Simulation summary

According to DFT (PBEsol), interstitial N at the asymmetric 70° grain boundary (10 -6 -4 1)/(8 -6 -2 -9) in hcp Ru (site ranked 42 of 130 from the most stable by a learned potential, 0.99 solute atoms per nm²) (remark: not checked against measurements) has a segregation energy relative to the most stable bulk Ru site (negative = bound) of -1.14 eV.